DFT results

| Formula | Space group | Method | Lowest optical phonon frequency at Γ [cm^-1] | top of the phonon spectrum at Γ with the LO–TO correction applied [cm^-1] | Mean polar phonon frequency [cm^-1] |
|---|---|---|---|---|---|
| SbS₂ | #12 | r²SCAN+rVV10 | 50 | 479 | 51 |
| BeInPO₄ | #33 | r²SCAN+rVV10 | 38 | 1162 | 63 |